{"compound": "amorphous In-Ga-Zn oxide (In:Ga:Zn = 2:1:1)", "system": "In atom (bonded to 6 O; 2.79 Å from the defect) at interstitial H (charge +1; as a hydroxyl; nearest metals In at 2.7 Å, In at 2.7 Å, In at 2.8 Å, In at 3.2 Å and Ga at 3.4 Å)", "method": "HSE06 on r2SCAN geometries", "remark": "such values missed their lab check, which had only other elements; a learned potential made the glass", "¹¹⁵In quadrupolar coupling constant C_Q [MHz]": -131}
{"compound": "InGaZnO4 (amorphous, quench rate = 3 K/ps)", "system": "In atom (bonded to 6 O at 2.15 to 2.31 Å), quenched sample no. 1, free of defects", "method": "r²SCAN", "remark": "such values missed their lab check, which had only other elements; a learned potential made the glass; the sign means little, as η is near 1", "¹¹⁵In quadrupolar coupling constant C_Q [MHz]": -183, "EFG asymmetry parameter η": 0.94}
{"compound": "amorphous In-Ga-Zn-O (In:Ga:Zn = 4:1:1)", "system": "In atom (bonded to 5 O; to 6 O without the defect; 3.02 Å from the defect) at interstitial H (charge -1; as H on metal; nearest metals Zn at 1.8 Å, In at 1.8 Å, In at 2.8 Å, Ga at 2.9 Å and In at 3.0 Å)", "method": "r²SCAN", "remark": "such values missed their lab check, which had only other elements; a learned potential made the glass; usually not the lowest form at this charge", "¹¹⁵In quadrupolar coupling constant C_Q [MHz]": 232, "EFG asymmetry parameter η": 0.26}
{"compound": "In2O3 (amorphous)", "system": "In atom (bonded to 6 O; 2.51 Å from the defect) at interstitial H (charge -1; as H on metal; nearest metals In at 1.8 Å, In at 2.0 Å, In at 2.5 Å, In at 3.3 Å and In at 3.7 Å)", "method": "r²SCAN", "remark": "such values missed their lab check, which had only other elements; a learned potential made the glass; usually not the lowest form at this charge; the sign means little, as η is near 1", "¹¹⁵In quadrupolar coupling constant C_Q [MHz]": -202, "EFG asymmetry parameter η": 0.91}
{"compound": "amorphous In-Ga oxide (In:Ga = 1:1)", "system": "In atom (bonded to 5 O; 2.69 Å from the defect) at interstitial H (charge -1; as a hydroxyl; nearest metals Ga at 2.4 Å, Ga at 2.5 Å, In at 2.7 Å, In at 2.7 Å and Ga at 2.7 Å)", "method": "LAK on r2SCAN geometries", "remark": "such values missed their lab check, which had only other elements; a learned potential made the glass; metals trap two of the electrons, and in HSE06 such forms are almost never as stable as charge +1; includes a lasting rearrangement of the glass", "¹¹⁵In quadrupolar coupling constant C_Q [MHz]": 244}
{"compound": "amorphous In-Ga oxide (In:Ga = 3:1)", "system": "In atom (bonded to 7 O; to 6 O without the defect; 2.66 Å from the defect) at interstitial H (charge +1; as a hydroxyl; nearest metals In at 2.6 Å, In at 2.7 Å, In at 2.8 Å, Ga at 2.9 Å and In at 3.5 Å)", "method": "LAK on r2SCAN geometries", "remark": "such values missed their lab check, which had only other elements; a learned potential made the glass", "¹¹⁵In quadrupolar coupling constant C_Q [MHz]": 240}